Calculated properties

α-Al2O3 [R-3c, No. 167] | r2SCAN meta-GGA | work of adhesion to Ni(111) by r2SCAN 1.21 J/m²